Calculated properties

cubic TiSrO3, tantalum-for-strontium substitution; hybrid DFT (HSE06) (remark: The perfect crystal gains by a distortion that a defect or a carrier set off in another calculation, so it is probably unstable at 0 K, and these numbers are for the undistorted form); (2+/3+) level relative to the valence band maximum: 3.27 eV; (2+/3+) level's depth below the conduction band minimum: 0.06 eV
tetragonal SnZn2SiAs4 (No. 82), aluminum-for-silicon substitution; r2SCAN with HSE06 band edges; (1-/0) level relative to the valence band maximum: 0.02 eV; (1-/0) level's depth below the conduction band minimum: 1.34 eV
m-ZrO2, complex formed by a tantalum-for-zirconium substitution and an oxygen monovacancy; DFT (r2SCAN); (2+/3+) level relative to the valence band maximum: 2.61 eV; (1+/2+) level relative to the valence band maximum: 2.92 eV; (0/1+) level relative to the valence band maximum: 3.64 eV; (1-/0) level relative to the valence band maximum: 4.05 eV; (3-/1-) level relative to the valence band maximum: 4.36 eV
monoclinic ScBaRbSi3O9 (No. 14), rubidium monovacancy; r2SCAN with HSE06 band edges (remark: further charges may be stable); (1-/0) level relative to the valence band maximum: 1.55 eV; (1-/0) level's depth below the conduction band minimum: 4.95 eV
orthorhombic CdHgS2 (No. 31), lanthanum-for-mercury substitution; r2SCAN+rVV10 with HSE06 band edges; (0/1+) level relative to the valence band maximum: 1.23 eV; (0/1+) level's depth below the conduction band minimum: 0.01 eV
monoclinic VMgBiO5 (No. 14), magnesium monovacancy; hybrid DFT (HSE06) (remark: further charges may be stable); (2+/3+) level relative to the valence band maximum: 0.64 eV; (2+/3+) level's depth below the conduction band minimum: 3.76 eV; (2-/2+) level relative to the valence band maximum: 1.19 eV; (2-/2+) level's depth below the conduction band minimum: 3.20 eV
3C-SiC (F-43m), vacancy of C next to a vacancy of Si; DFT (r2SCAN); (0/1+) level relative to the valence band maximum: 0.73 eV; (1-/0) level relative to the valence band maximum: 1.71 eV
tetragonal Li8N2Te (No. 109), vanadium-for-lithium substitution, site 8b at 0 0.15 0.18; r2SCAN with HSE06 band edges; (3+/4+) level relative to the valence band maximum: 0.66 eV; (3+/4+) level's depth below the conduction band minimum: 2.73 eV; (2+/3+) level relative to the valence band maximum: 1.21 eV; (2+/3+) level's depth below the conduction band minimum: 2.18 eV; (1+/2+) level relative to the valence band maximum: 2.05 eV; (1+/2+) level's depth below the conduction band minimum: 1.33 eV
AlN, scandium-for-aluminum substitution; r2SCAN with HSE06 band edges; (0/1+) level relative to the valence band maximum: 0.14 eV; (0/1+) level's depth below the conduction band minimum: 5.46 eV
orthorhombic Sn2ZnO5 (No. 63), aluminum-for-zinc substitution; r2SCAN with HSE06 band edges; (0/1+) level relative to the valence band maximum: 2.72 eV; (0/1+) level's depth below the conduction band minimum: 0.02 eV
Tm4O4(BO3)Cl (P21/c), interstitial O; r2SCAN with HSE06 band edges (remark: 4f levels left out); (0/1+) level relative to the valence band maximum: 0.40 eV; (0/1+) level's depth below the conduction band minimum: 6.13 eV; (1-/0) level relative to the valence band maximum: 2.40 eV; (1-/0) level's depth below the conduction band minimum: 4.13 eV; (2-/1-) level relative to the valence band maximum: 2.70 eV; (2-/1-) level's depth below the conduction band minimum: 3.83 eV
trigonal ZnMg2O3 (No. 164), oxygen monovacancy, site 2d at 1/3 2/3 0.83; hybrid DFT (HSE06) (remark: further charges may be stable); (1+/2+) level relative to the valence band maximum: 2.60 eV; (1+/2+) level's depth below the conduction band minimum: 2.37 eV; (0/1+) level relative to the valence band maximum: 2.89 eV; (0/1+) level's depth below the conduction band minimum: 2.08 eV
rhombohedral RhScF6 (No. 148), rhodium interstitial; r2SCAN with HSE06 band edges; (2+/3+) level relative to the valence band maximum: 0.32 eV; (2+/3+) level's depth below the conduction band minimum: 4.00 eV; (1+/2+) level relative to the valence band maximum: 1.43 eV; (1+/2+) level's depth below the conduction band minimum: 2.89 eV; (0/1+) level relative to the valence band maximum: 2.65 eV; (0/1+) level's depth below the conduction band minimum: 1.68 eV
monoclinic MgNa4TeO6 (No. 5), sodium monovacancy, site 2a at 0 0 0; hybrid DFT (HSE06) (remark: further charges may be stable); (1-/0) level relative to the valence band maximum: 0.94 eV; (1-/0) level's depth below the conduction band minimum: 3.66 eV
triclinic PtSi3As2 (No. 1), germanium-for-arsenic substitution, site 1a at 0.44 0.69 0.31; r2SCAN with HSE06 band edges; (1-/0) level relative to the valence band maximum: 0.01 eV; (1-/0) level's depth below the conduction band minimum: 0.75 eV
monoclinic InZnAgSe3 (No. 8), nitrogen-for-selenium substitution, site 2a at 0.18 0 0.94; r2SCAN+rVV10 with HSE06 band edges; (1-/0) level relative to the valence band maximum: 0.11 eV; (1-/0) level's depth below the conduction band minimum: 0.84 eV
monoclinic GaAgTeSe (No. 9), nickel-for-gallium substitution; DD-RSH-CAM; (1-/0) level relative to the valence band maximum: 0.04 eV; (1-/0) level's depth below the conduction band minimum: 1.60 eV
rhombohedral Mg3TeO6 (No. 146), nitrogen-for-oxygen substitution, site 9b at 0.04 0.7 0.77; r2SCAN with HSE06 band edges; (0/1+) level relative to the valence band maximum: 1.38 eV; (0/1+) level's depth below the conduction band minimum: 3.66 eV; (1-/0) level relative to the valence band maximum: 3.04 eV; (1-/0) level's depth below the conduction band minimum: 1.99 eV
tetragonal In5AgSe8 (No. 111), silver interstitial; r2SCAN+rVV10 with HSE06 band edges; (0/1+) level relative to the valence band maximum: 1.17 eV; (0/1+) level's depth below the conduction band minimum: 0.02 eV
GaN, complex formed by a magnesium-for-gallium substitution and a gallium monovacancy; hybrid DFT (HSE06) (remark: Mg_Ga–v_Ga(+2) can rearrange into a lower defect; the host may rearrange around Mg_Ga–v_Ga(+2); the host may rearrange around Mg_Ga–v_Ga(+1); Mg_Ga–v_Ga can rearrange into a lower defect); (1+/2+) level relative to the valence band maximum: 0.46 eV; (1+/2+) level's depth below the conduction band minimum: 2.73 eV
orthorhombic AsS (No. 60), interstitial hydrogen atom; hybrid DFT (HSE06); (1-/1+) level relative to the valence band maximum: 0.87 eV; (1-/1+) level's depth below the conduction band minimum: 0.33 eV
orthorhombic Hf2CuLaN4 (No. 63), lanthanum antisite on the hafnium site; hybrid DFT (HSE06); (1-/0) level relative to the valence band maximum: 0.00 eV; (1-/0) level's depth below the conduction band minimum: 1.01 eV
tetragonal ZrSiO4 (No. 141), complex formed by a nitrogen-for-oxygen substitution and a phosphorus-for-silicon substitution; DFT (r2SCAN); (1+/2+) level relative to the valence band maximum: -0.01 eV; (0/1+) level relative to the valence band maximum: 0.92 eV; (2-/0) level relative to the valence band maximum: 5.20 eV
monoclinic Nb13CuO33 (No. 12), niobium antisite on the copper site; hybrid DFT (HSE06) (remark: By its imaginary polar vibration the perfect crystal would distort at 0 K, and these numbers are for the undistorted form); (3+/4+) level relative to the valence band maximum: 0.73 eV; (3+/4+) level's depth below the conduction band minimum: 1.24 eV; (2+/3+) level relative to the valence band maximum: 1.55 eV; (2+/3+) level's depth below the conduction band minimum: 0.43 eV